Computed values

Within DFT-r2SCAN, CaNi3PdB (space group P6/mmm) is found to have an absolute value of eQV_zz/h at the palladium nucleus of 85.3 MHz, a position of the highest-frequency peak in the palladium NQR spectrum of 25.6 MHz, an electric field gradient Vzz at B of -0.57 ×10²¹ V/m², an EFG asymmetry parameter η at the B site of 0.00, an absolute value of eQV_zz/h at the boron nucleus of 0.558 MHz and a position of the highest-frequency peak in the boron NQR spectrum of 0.279 MHz.

Ni3Zn2Sb (space group P-3m1) was studied in DFT-r2SCAN, where its absolute value of eQV_zz/h at the antimony nucleus equals 38.4 MHz and its position of the highest-frequency peak in the antimony NQR spectrum equals 11.5 MHz.

Within DFT-r2SCAN, Zr2TcTl (space group P4/mmm) is found to have an absolute value of eQV_zz/h at the technetium nucleus of 28.8 MHz, a position of the highest-frequency peak in the technetium NQR spectrum of 4.80 MHz, an electric field gradient Vzz at Tl of -3.92 ×10²¹ V/m² and an EFG asymmetry parameter η at the Tl site of 0.00.

wurtzite-derived Mg2SbN3 (space group Cmc21) was studied in DFT-r2SCAN, where its absolute value of eQV_zz/h at the antimony nucleus equals 211 MHz and its position of the highest-frequency peak in the antimony NQR spectrum equals 58.1 MHz.

Within r²SCAN+U, BaMnB2O5 (space group P21/c) is found to have an absolute value of eQV_zz/h at the manganese nucleus of 39.0 MHz and a position of the highest-frequency peak in the manganese NQR spectrum of 11.6 MHz.

Within r²SCAN+rVV10, CsBiIn2I6 (space group R3) is found to have an absolute value of eQV_zz/h at the bismuth nucleus of 2.63 MHz and a position of the highest-frequency peak in the bismuth NQR spectrum of 0.438 MHz.

TiRuF6 (space group R-3) was studied in r²SCAN+U, where its absolute value of eQV_zz/h at the ruthenium nucleus equals 13.2 MHz, its position of the highest-frequency peak in the ruthenium NQR spectrum equals 3.96 MHz, its electric field gradient Vzz at F equals 11.2 ×10²¹ V/m² and its EFG asymmetry parameter η at the F site equals 0.16.

Within r²SCAN+rVV10, CsEuZnSe3 (space group Cmcm) is found to have an absolute value of eQV_zz/h at the zinc nucleus of 11.0 MHz and a position of the highest-frequency peak in the zinc NQR spectrum of 3.30 MHz.

Within r²SCAN+rVV10, TaClF8 (space group Pcca) is found to have an absolute value of eQV_zz/h at the chlorine nucleus of 156 MHz and a position of the highest-frequency peak in the chlorine NQR spectrum of 78.2 MHz.

Within DFT-r2SCAN, Cu2MgSiSe3S (space group Cm) is found to have an absolute value of eQV_zz/h at the sulfur nucleus of 17.4 MHz and a position of the highest-frequency peak in the sulfur NQR spectrum of 8.74 MHz.

Within DFT-r2SCAN, MnAsSe (space group P21/c) is found to have an absolute value of eQV_zz/h at the arsenic nucleus of 219 MHz, a position of the highest-frequency peak in the arsenic NQR spectrum of 110 MHz, an electric field gradient Vzz at Se of 24.7 ×10²¹ V/m² and an EFG asymmetry parameter η at the Se site of 0.15.

ScHfTe4 (space group P2/m) was studied in r²SCAN+rVV10, where its absolute value of eQV_zz/h at the hafnium nucleus equals 586 MHz and its position of the highest-frequency peak in the hafnium NQR spectrum equals 123 MHz.

Within DFT-r2SCAN, U3Ni3Sb4 (space group I-43d) is found to have an absolute value of eQV_zz/h at the antimony nucleus of 179 MHz and a position of the highest-frequency peak in the antimony NQR spectrum of 53.6 MHz.

Within DFT-r2SCAN, LaCoRh2Ga4 (space group R-3m) is found to have an absolute value of eQV_zz/h at the cobalt nucleus of 12.6 MHz, a position of the highest-frequency peak in the cobalt NQR spectrum of 2.70 MHz, an electric field gradient Vzz at Rh of -0.88 ×10²¹ V/m² and an EFG asymmetry parameter η at the Rh site of 0.25.

Within r²SCAN+rVV10, BaBi3Sb (space group P-1) is found to have an absolute value of eQV_zz/h at the antimony nucleus of 507 MHz and a position of the highest-frequency peak in the antimony NQR spectrum of 149 MHz.

SrPuN2 (space group R-3m) was studied in DFT-r2SCAN, where its absolute value of eQV_zz/h at the nitrogen nucleus equals 0.601 MHz and its position of the highest-frequency peak in the nitrogen NQR spectrum equals 0.451 MHz.